{"compound": "Li2Cr2(HPO4)3(PO4)", "space_group": "P1, #1", "method": "r2SCAN+U", "volume [Å³ per atom]": 10.1}
{"compound": "Tl2SrCaCl6", "space_group": "R3", "method": "r2SCAN+rVV10", "volume [Å³ per atom]": 31.0}